Simulation summary

| Compound | Symmetry | System | Method | Result |
|---|---|---|---|---|
| Zn2AuBa2 | C2/m | Au-197 Mossbauer data | r2SCAN | quadrupole splitting (Au) 2.98 mm/s; field gradient Vzz (Au) 27.9 ×10²¹ V/m²; field gradient's asymmetry (Au) 0.20 |
| Au4Hf | I4/m | Au-197 Mossbauer data | r2SCAN | quadrupole splitting (Au) -0.50 mm/s; field gradient Vzz (Au) -4.54 ×10²¹ V/m²; field gradient's asymmetry (Au) 0.49 |
| Ga4Zn3AuBa2 | P-4m2 | Au-197 Mossbauer data | r2SCAN | quadrupole splitting (Au) 0.54 mm/s; field gradient Vzz (Au) 5.13 ×10²¹ V/m²; field gradient's asymmetry (Au) 0.00 |
| NaMgIrH6 | P-43m | 193Ir Mössbauer spectrum | r2SCAN | quadrupole splitting (Ir) -0.43 mm/s; field gradient Vzz (Ir) -2.80 ×10²¹ V/m²; field gradient's asymmetry (Ir) 0.00 |
| AuNiNb | P-6m2 | Au-197 Mossbauer data | r2SCAN | quadrupole splitting (Au) 1.60 mm/s; field gradient Vzz (Au) 15.1 ×10²¹ V/m²; field gradient's asymmetry (Au) 0.00 |
| IrCrYO6 | P-31c | Ir-193 Mossbauer data | r2SCAN | quadrupole splitting (Ir) 0.93 mm/s; field gradient Vzz (Ir) 6.04 ×10²¹ V/m²; field gradient's asymmetry (Ir) 0.00 |
| Pt6IrRh | P4/mmm | Ir-193 Mossbauer data | r2SCAN | quadrupole splitting (Ir) 0.23 mm/s; field gradient Vzz (Ir) 1.52 ×10²¹ V/m²; field gradient's asymmetry (Ir) 0.00 |
| IrY3Si3 | C2/m | Ir-193 Mossbauer data | r2SCAN | quadrupole splitting (Ir) 2.23 mm/s; field gradient Vzz (Ir) 13.3 ×10²¹ V/m²; field gradient's asymmetry (Ir) 0.72 |
| Au2PdMg | P4/mmm | Au-197 Mossbauer data | r2SCAN | quadrupole splitting (Au) -1.48 mm/s; field gradient Vzz (Au) -13.0 ×10²¹ V/m²; field gradient's asymmetry (Au) 0.67 |
| AuAlBi | P4/nmm | 197Au Mössbauer spectrum | r2SCAN | quadrupole splitting (Au) -0.16 mm/s; field gradient Vzz (Au) -1.55 ×10²¹ V/m²; field gradient's asymmetry (Au) 0.00 |
| Au2TiAl | P4/mmm | 197Au Mössbauer spectrum | r2SCAN | quadrupole splitting (Au) -0.26 mm/s; field gradient Vzz (Au) -2.48 ×10²¹ V/m²; field gradient's asymmetry (Au) 0.00 |
| AuKPSe2S | C2/m | Au-197 Mossbauer data | r2SCAN+rVV10 | quadrupole splitting (Au) -5.05 mm/s; field gradient Vzz (Au) -47.6 ×10²¹ V/m²; field gradient's asymmetry (Au) 0.05 |
| Bi8AuPd3 | R-3 | Au-197 Mossbauer data | r2SCAN+rVV10 | quadrupole splitting (Au) 0.06 mm/s; field gradient Vzz (Au) 0.56 ×10²¹ V/m²; field gradient's asymmetry (Au) 0.00 |
| Au5Ir2La4 | P2/m | Ir-193 Mossbauer data | r2SCAN | quadrupole splitting (Ir) 4.87 mm/s; field gradient Vzz (Ir) 27.9 ×10²¹ V/m²; field gradient's asymmetry (Ir) 0.91 |
| IrPtNiO6 | P-31c | Ir-193 Mossbauer data | r2SCAN | quadrupole splitting (Ir) 1.20 mm/s; field gradient Vzz (Ir) 7.75 ×10²¹ V/m²; field gradient's asymmetry (Ir) 0.00 |
| AuPdSe4 | C2/m | Au-197 Mossbauer data | r2SCAN | quadrupole splitting (Au) -1.95 mm/s; field gradient Vzz (Au) -18.3 ×10²¹ V/m²; field gradient's asymmetry (Au) 0.05 |